Calculated properties

Formula	Case	Theory	Shortest bond length from Hf to the ligand's carboxyl O [Å]	Longest bond length from Hf to the ligand's carboxyl O [Å]	Shortest bond length from Hf to hydroxide [Å]	Longest bond length from Hf to hydroxide [Å]
[Hf(C2H3O2)2(OH)4]²⁻ anion in water	distorted pentagonal bipyramidal, singlet, ligand bound by 3 carboxyl O; ligand, in any protonation state: acetate	B3LYP-D4/C-PCM with no outer waters	2.226	2.426	2.077	2.086